Simulation summary

1. YCaSb [P4/nmm, #129]: LAK (remark: doubtful: it includes the strain energy of another functional's geometry) heat of formation -0.83 eV atom⁻¹
2. BeCd3Te4 [I-42m]: PET-OMat-S (machine-learned potential) heat of formation -0.43 eV atom⁻¹
3. PdRu2Si2 [P4/mbm, #127]: r2SCAN meta-GGA heat of formation -0.51 eV atom⁻¹
4. Al3In3P5N [P3m1, #156]: r²SCAN+rVV10 (remark: doubtful: it includes the strain energy of another functional's geometry) heat of formation -0.48 eV atom⁻¹
5. IrTiSi2 [Pmc21, #26]: optPBE-vdW heat of formation -0.45 eV atom⁻¹
6. ZnTl2SiSe4 [I-42m]: r2SCAN meta-GGA heat of formation -0.62 eV atom⁻¹
7. TiBaP2S8 [P-3, #147]: PET-OMAD-S+D3(BJ) (machine-learned potential) heat of formation -0.99 eV atom⁻¹
8. Al2In3P2Sb3 [R3m, #160]: SOGGA11 heat of formation -0.11 eV atom⁻¹
9. Al4NbZr [P6/mmm, #191]: SCAN heat of formation -0.35 eV atom⁻¹
10. Sn2STe3 [Cm, #8]: r²SCAN+D3(BJ) heat of formation -0.17 eV atom⁻¹
11. Cu2Te2Se [R-3m, #166]: HSE06 hybrid DFT heat of formation 0.00 eV atom⁻¹
12. SrPdSb [P-6m2]: HSE06 hybrid DFT heat of formation -1.04 eV atom⁻¹